DFT results

- adsorbate-free Au(111) surface, ordered monolayer of the phosphonic acid C11H26NO3P (R-PO(OH)2 → RPO3H* + ½ H2, R = 11-aminoundecyl), coverage 3.43 molecules nm⁻², 1 per surface cell: rev-vdW-DF2 (remark: not checked against measurements; without the herringbone reconstruction) reaction energy per molecule (from the uncoated surface and the gas, negative if favourable) -1.35 eV, reaction energy per area (from the uncoated surface and the gas, negative if favourable) -4.6 eV/nm², work function of the uncoated surface 5.46 eV
- (2×1)-reconstructed Si₀.₅Ge₀.₅(100) with each dimer atom capped by a single H, N atom (in C6H18N3Sn; bonded to 2 C and Sn; one of 3 alike) of the adsorbed product of the step Si-H* + Sn(NMe2)4 → Si-Sn(NMe2)3* + HNMe2, coverage 0.82 × 10¹⁴ cm⁻²: r2SCAN+rVV10 (remark: one random arrangement of the alloy; the product may have lower forms) shortest bond length N-C 1.44 Å, longest bond length N-C 1.45 Å, bond length N-Sn 2.05 Å, height above the adsorbate-free surface's top heavy atom 3.0 Å
- initially bare Mo(110), then modified (added S: 1.2 per nm²), recoil ejection of S from the surface, kick along the outward normal to the S atom, which has 4 S-Mo bonds to the surface and is outermost, 0.84 nm² cell at 0 K: DFT (r2SCAN) mean length of its S-Mo bonds to the surface (before the kick) 2.58 Å, Bader charge of the kicked S (before the kick) -0.83 e, mean Bader charge of the Mo bonded to it (before the kick) 0.13 e
- (111) surface of germanium with every outermost atom terminated by a single hydrogen atom, etch step (*Ge)SiI3 → *GeI + SiI2(g) (SiI2 leaving), supercell cross-section 1.25 nm²: HSE06-D3(BJ)//r2SCAN+rVV10 (remark: r2SCAN+rVV10 missed its lab check on desorption) reaction energy (to the separated products) 2.08 eV, desorption energy of the gaseous product 0.96 eV
- V_Ga near the interface of HfO₂ with the (110) face of GaAs, 3.3 Å from interface 2 on the GaAs side, lower GaAs (110) abutting HfO₂, 4×As coordination: hybrid DFT (HSE06) (remark: one site in one model; a metastable level; a broken-symmetry spin state; this method missed its lab check; includes rebonding) vertical level above valence band of GaAs (charge 0 to -1) 0.74 eV, relaxation energy after the vertical transition (charge 0 to -1) 0.60 eV, mass-weighted displacement ΔQ between the charge states (0/-1) 7.8 amu^½ Å
- (110) surface of CuCl, ligand transfer Cl* + Hdmae → dmae* + HCl (dmae = 2-dimethylaminoethoxide), which hands dmae to a top Cu atom (originally bonded to 3 Cl), 1.60 nm^2 surface supercell: r2SCAN+rVV10 (remark: not checked against measurements; other bonds change too; the whole slab distorted, so it may not be the real surface) adsorption energy before reaction (negative if bound) -1.19 eV
- bare Cu(111) slab, N atom (in C2H6N; bonded to 2 C, and to 2 Cu of the surface) of reacted Sn(NMe2)4 (split into C6H18N3Sn (on Cu) and C2H6N (on Cu)), coverage 0.67 × 10¹⁴ cm⁻²: RPBE ΔSCF on r2SCAN+rVV10 geometries (remark: its lab check passed, but had no case like this; other products may be lower) core-level N 1s binding energy (from the Fermi level, calibrated to one measured line) 397.70 eV
- decomposition of surface-bound Ni(CO)₃ to surface-bound Ni(CO)₂ and CO on aluminum-terminated Ni₂Al₃(101̄1): rev-vdW-DF2 (remark: this method puts whole depositions too far uphill; a bond is so stretched that an adsorbate may be little more than its pieces) reaction energy (each species adsorbed separately) -0.75 eV
- Ru(0001)-p(2×2)-O (θ = 1/4, hcp sites), C atom (in C6H8Ru; bonded to H, 2 C and Ru; one of 4 alike) of reacted (benzene)(1,3-cyclohexadiene)ruthenium (split into C6H8Ru (on O and Ru) and C6H6 (with no bond to the surface)), coverage 0.99 × 10¹⁴ cm⁻²: RPBE ΔSCF on r2SCAN+rVV10 geometries (remark: its lab check passed, but had no case like this; other products may be lower) core-level C 1s binding energy (from the Fermi level, calibrated to one measured line) 284.03 eV
- dissociation of adsorbed Si₃H₈ into SiH₃SiHSiH₃* and H* on Si-terminated CoSi₂(111) bearing 1.3 ⁱPr-amd per nm², 1.49 nm² cell, iPr-amd: N,N'-diisopropylacetamidinate: optB88-vdW//rev-vdW-DF2 (remark: not checked against measurements; an adsorbed state may be short-lived) reaction energy (each species adsorbed separately) -0.69 eV
- amorphous phase of In-Ga-Zn-O with 2:3:1 cation stoichiometry, O atom (of a hydroxyl; neighbours Ga at 1.91 Å (which has 5 O), In at 2.16 Å (6 O); H at 0.979 Å; 0.98 Å from the defect) at interstitial H (charge +1; as a hydroxyl; nearest metals Ga at 2.4 Å, Ga at 2.7 Å, In at 2.7 Å, Zn at 2.8 Å and Ga at 2.9 Å), broadening width 1 eV, energies corrected to reproduce the experimental peak in ZnO: r2SCAN with a full core hole (remark: such values missed their lab check; a learned potential made the glass) onset of the O K-edge absorption (where the cross-section reaches 0.25 Mb) 533.81 eV, centroid of the O K-edge absorption (over 528 to 548 eV) 539.54 eV, peak energy of the O K-edge absorption (1st of 3 peaks) 535.9 eV, peak energy of the O K-edge absorption (2nd of 3 peaks) 538.4 eV, peak energy of the O K-edge absorption (3rd of 3 peaks) 544.6 eV
- monolayer PtS2 on a polar monolayer of α-In2Se3-type Al2Te3, 2×2 on √3×√3 cells, rotated by 30°, the polar layer strained to fit, the polar layer's dipole towards PtS2, which lies on its fourfold side: rev-vdW-DF2 (remark: not checked against measurements; rough, as the gap is nearly or fully closed; sensitive to the choice of valence shells) interlayer binding energy 14.61 meV/Å², interlayer spacing between the facing atomic planes 3.470 Å